DFT results

trigonal HfZr₂S₂Se₄ (space group P3m1), (0001)-plane biaxial strain: +1.5%
functional: rVV10
volume: 25 Å³ per atom

rhombohedral CuCrSe₂ (space group R3m), pressure: 15 GPa
functional: GGA-PBEsol
density of states within about 0.2 eV of the Fermi level: 0.352 states/eV per atom
mean Fermi velocity: 2.716 10⁵ m/s
spin polarisation near the Fermi level: 22.93 %
largest spin moment on one atom: 2.558 μB

trigonal BaLaNi₂P₂ (space group P-3m1)
functional: GGA-PBEsol
formation energy: -1.0 eV per atom

hexagonal SrPt₅ (space group P6/mmm), (10-10)-plane biaxial strain: +2.4%
functional: HSE
remark: without LO-TO splitting
highest zone-center phonon frequency: 210 cm⁻¹

rhombohedral Lu₂TeH₄ (space group R-3m)
functional: r²SCAN
lowest optical phonon at the zone centre (negative if imaginary): 77.89 cm⁻¹

hexagonal MnP₂ (space group P6/mmm)
functional: r²SCAN
remark: not the ground state
volume: 15 Å³ per atom

rhombohedral Be₂Mg₂Se₃Te (space group R3m), uniaxial strain ε = +2% along [1-100]
functional: HSE
calculated smallest direct gap: 1.953 eV

tetragonal CsBeAs (space group P4/nmm)
functional: HSE
remark: doubtful: it includes the strain energy of another functional's geometry
energy relative to the C2/m structure: 149.0 meV/atom

rhombohedral KNbO₃
functional: GGA-PBEsol
calculated smallest direct gap: 3.232 eV

monoclinic Sc₂GaAlN₄ (space group P2/m), uniaxial strain ε = +1% along [100]
functional: evGW@r2SCAN
calculated smallest direct gap: 2.765 eV

MgZnSn2As4 (space group Pc), on the lattice of MgZnGe2As4
functional: M06-SX
calculated band gap: 1.6 eV

hexagonal InCu (space group P6₃/mmc)
functional: LDA
density of states within about 0.2 eV of the Fermi level: 0.426 states/eV per atom
mean Fermi velocity: 10.57 10⁵ m/s

rhombohedral YZrSb₂ (space group R-3m)
functional: GGA-PBEsol
calculated band gap: 0.0 eV

tetragonal AlNO₄ (space group I-4)
functional: GGA-PBEsol
remark: without LO-TO splitting
highest zone-center phonon frequency: 941 cm⁻¹

monoclinic ZrS₃ (space group P2₁/m), uniaxial strain ε = +2.25% along [100]
functional: MACE-MPA-0+D3(BJ) (machine-learned potential)
lowest optical phonon at the zone centre (negative if imaginary): 55.20 cm⁻¹

trigonal Ge₃S₂Se₂Te₂ (space group P3m1)
functional: LDA
density of states within about 0.2 eV of the Fermi level: 0.448 states/eV per atom